{"formula": "bare monoclinic HfO2(001)", "case": "ordered monolayer of the carboxylic acid C8H8O2 (R-COOH → RCOO* + H*, R = benzyl, H* on a surface anion)", "xc": "optB88-vdW on rev-vdW-DF2 geometries", "remark": "not checked against measurements; the surface may rebuild to a lower form; a small difference, which magnifies errors; at one density or more, includes a rearrangement of the surface", "differential reaction energy per molecule from 2.53 to 3.79 molecules/nm² (negative = favorable) [eV]": -2.6}
{"formula": "bare RuAl(110)", "case": "ordered monolayer of the carboxylic acid C3H6O2 (R-COOH → RCOO* + ½ H2, R = ethyl)", "xc": "rev-vdW-DF2", "remark": "not checked against measurements; r2SCAN+rVV10's magnetism here may be an artefact; a small difference, which magnifies errors", "differential reaction energy per molecule from 3.19 to 3.99 molecules/nm² (negative = favorable) [eV]": -1.4, "differential reaction energy per molecule from 3.99 to 5.32 molecules/nm² (negative = favorable) [eV]": -1.7}
{"formula": "rutile SnO2, clean (110) surface", "case": "ordered monolayer of the carboxylic acid C13H26O2 (R-COOH → RCOO* + H*, R = dodecyl, H* on a surface anion)", "xc": "optB88-vdW on rev-vdW-DF2 geometries", "remark": "not checked against measurements; sensitive to the slab's thickness; a small difference, which magnifies errors; at one density or more, not every molecule is bonded to the surface; at one density or more, protons moved, so the layer isn't quite the equation's product", "differential reaction energy per molecule from 3.11 to 4.66 molecules/nm² (negative = favorable) [eV]": -2.3}
{"formula": "bare rutile TiO2(110)", "case": "ordered monolayer of the alcohol C4H10O (R-OH → RO* + H*, R = butyl, H* on a surface anion)", "xc": "BEEF-vdW on rev-vdW-DF2 geometries", "remark": "not checked against measurements; sensitive to the slab's thickness; a small difference, which magnifies errors; at one density or more, protons moved, so the layer isn't quite the equation's product", "differential reaction energy per molecule from 2.61 to 3.49 molecules/nm² (negative = favorable) [eV]": -1.2}
{"formula": "(111) face of bare rhodium", "case": "ordered monolayer of the alcohol C8H18O (R-OH → RO* + ½ H2, R = octyl)", "xc": "r2SCAN+rVV10 on rev-vdW-DF2 geometries", "remark": "not checked against measurements; a small difference, which magnifies errors", "differential reaction energy per molecule from 4.02 to 4.60 molecules/nm² (negative = favorable) [eV]": -0.6, "differential reaction energy per molecule from 4.60 to 5.36 molecules/nm² (negative = favorable) [eV]": -0.1}
{"formula": "bare Al(111)", "case": "ordered monolayer of the thiol C11H22S (R-SH → RS* + ½ H2, R = undec-10-enyl)", "xc": "r2SCAN+rVV10 on rev-vdW-DF2 geometries", "remark": "not checked against measurements; a thicker slab binds a little more weakly; a small difference, which magnifies errors", "differential reaction energy per molecule from 3.63 to 4.15 molecules/nm² (negative = favorable) [eV]": -1.6, "differential reaction energy per molecule from 4.15 to 4.84 molecules/nm² (negative = favorable) [eV]": -1.4}
{"formula": "adsorbate-free β-phase Ga2O3(010)", "case": "ordered monolayer of the amine C8H19N (R-NH2 → RNH2*, R = octyl)", "xc": "r2SCAN+rVV10 on rev-vdW-DF2 geometries", "remark": "not checked against measurements; the uncoated surface has a lower, rebuilt form; a small difference, which magnifies errors; at one density or more, includes a rearrangement of the surface", "differential reaction energy per molecule from 1.46 to 2.91 molecules/nm² (negative = favorable) [eV]": -2.0, "differential reaction energy per molecule from 2.91 to 4.37 molecules/nm² (negative = favorable) [eV]": -2.0}
{"formula": "uncoated θ-TaN(0001) whose outermost layer is Ta", "case": "ordered monolayer of the amine C6H7N (R-NH2 → RNH2*, R = phenyl)", "xc": "rev-vdW-DF2", "remark": "not checked against measurements; the uncoated surface has a lower, rebuilt form; a small difference, which magnifies errors; at one density or more, a ring has leant over, and binds through its carbons", "differential reaction energy per molecule from 3.36 to 3.84 molecules/nm² (negative = favorable) [eV]": 2.4, "differential reaction energy per molecule from 3.84 to 4.48 molecules/nm² (negative = favorable) [eV]": -1.7}
{"formula": "clean hexagonal La2O3(0001) slab", "case": "ordered monolayer of the amine C6H7N (R-NH2 → RNH2*, R = phenyl)", "xc": "optB88-vdW on rev-vdW-DF2 geometries", "remark": "not checked against measurements; a small difference, which magnifies errors", "differential reaction energy per molecule from 2.99 to 3.74 molecules/nm² (negative = favorable) [eV]": -1.2, "differential reaction energy per molecule from 3.74 to 4.99 molecules/nm² (negative = favorable) [eV]": -0.5}
{"formula": "bare Cu(100)", "case": "ordered monolayer of the phosphonic acid C6H2F5O3P (R-PO(OH)2 → RPO3H* + ½ H2, R = pentafluorophenyl)", "xc": "r2SCAN+rVV10 on rev-vdW-DF2 geometries", "remark": "not checked against measurements; a small difference, which magnifies errors", "differential reaction energy per molecule from 2.63 to 3.16 molecules/nm² (negative = favorable) [eV]": -2.9, "differential reaction energy per molecule from 3.16 to 3.94 molecules/nm² (negative = favorable) [eV]": -3.0}
{"formula": "(110) face of bare tantalum", "case": "ordered monolayer of the thiol C11H22S (R-SH → RS* + ½ H2, R = undec-10-enyl)", "xc": "r2SCAN+rVV10 on rev-vdW-DF2 geometries", "remark": "not checked against measurements; a small difference, which magnifies errors", "differential reaction energy per molecule from 3.72 to 4.35 molecules/nm² (negative = favorable) [eV]": -3.6, "differential reaction energy per molecule from 4.35 to 5.21 molecules/nm² (negative = favorable) [eV]": -3.0}
{"formula": "(111) face of bare palladium", "case": "ordered monolayer of the thiol C6H6S (R-SH → RS* + ½ H2, R = phenyl)", "xc": "optB88-vdW on rev-vdW-DF2 geometries", "remark": "not checked against measurements; r2SCAN+rVV10's magnetism here may be an artefact; a small difference, which magnifies errors", "differential reaction energy per molecule from 3.81 to 4.36 molecules/nm² (negative = favorable) [eV]": -0.8, "differential reaction energy per molecule from 4.36 to 5.09 molecules/nm² (negative = favorable) [eV]": -0.8}